Calculated properties

At the r²SCAN+rVV10 level, CaTiO3 in the perovskite structure with 6 Sr and 6 Hf substituting for Ca and Ti, respectively, per 8 f.u. (one quasi-random cell, stress-free, space group P1) (remark: not checked against measurements) shows an effective CN of Sr atoms of 8.8, a maximum strontium offset with respect to its site in the ideal structure of 0.19 Å, an average bond length at the Hf sites of 2.071 Å, a shortest Hf bond length of 2.032 Å, an effective CN of Hf atoms of 6 and a maximum hafnium offset with respect to its site in the ideal structure of 0.05 Å.